With DFT (r2SCAN), we obtain for Cr3MnTl3Se8 (R-3m) a centroid of the occupied Cr 3d PDOS (E_F = 0) of -2.30 eV, a Se 4p electron count per atom (filled states) of 4.6 and a centroid of the occupied Se 4p PDOS (E_F = 0) of -2.90 eV.

Calculations on YbPdSn (P-62m) with DFT (r2SCAN) yield a Pd–Sn nearest-neighbor distance of 2.79 Å and an Yb–Pd nearest-neighbor distance of 3.02 Å.